First-principles data

| Compound | Symmetry | Case | Theory | Remark | Result | experiment |
|---|---|---|---|---|---|---|
| CuMg3S2Te2 | C2 | - | SevenNet-0 (machine-learned potential) | - | volume per atom 26 Å³/atom | - |
| CaRh2GaGe | I4mm | (100) surface, 4.2 Å film | r²SCAN | - | γ_surf 1.5 J m-2 | - |
| Cu3Co4CaO12 | Im-3 | point defect Ti_Co, 1 in 8 | TM | - | DOS within ~0.4 eV of EF 0.483 states/eV per atom; DOS spin polarization near EF -13.71 %; M_tot per cell 0.945 Bohr magnetons; largest on-site spin moment 0.143 Bohr magnetons | - |
| LaOH | R-3m | - | HSE06 | - | calculated E_gap 4.1 eV | - |
| InAg2Au3 | Pmmn | - | HSE06 | - | DOS within ~0.4 eV of EF 0.225 states/eV per atom | - |
| ScLuY2O6 | P-6m2 | - | r²SCAN | - | E_form -3.8 eV/atom | - |
| SnZr5Sb2 | C2/c | - | HSE06 | - | DOS within ~0.4 eV of EF 0.604 states/eV per atom | - |
| Ti5HfN5 | C2/m | point defect Zr_Ti (site 1 of 3), 10% Zr | PBEsol | - | DOS within ~0.4 eV of EF 0.452 states/eV per atom | - |
| PdSe2 | Pa-3 | Y substituting for Pd, 1 in 8 | r²SCAN | - | lattice parameter a 6.331 Å; average distance from the impurity site to the 6 nearest atoms 2.866 Å; ΔV/V (per-atom volumes) 4.613 % | - |
| LaYIrGa | Amm2 | - | BLYP | doubtful: it includes the strain energy of another functional's geometry | E_form -0.7 eV/atom | - |
| sanguite (potassium trichloridocuprate(II)) | - | - | PBEsol | not the ground state | E_form -1.1 eV/atom | formation enthalpy = -667 kJ/mol, or -1.38 eV/atom (single crystal, 298.15 K) |
| In2Pd3S2 | R-3m | - | r²SCAN | - | lattice parameter a 5.801 Å; cell length c 13.66 Å | - |